crystal  symmetry  method  a-axis lattice constant [angstrom]  b-axis length [angstrom]  cell parameter along the c axis [angstrom]  density [g/cm^3]  average nearest-neighbor distance ⟨dNN⟩ [angstrom]  d_min(W–first shell) [angstrom]
WMoRu5Ir  Amm2  r2SCAN  4.346  5.482  9.486  14.36  2.681  2.685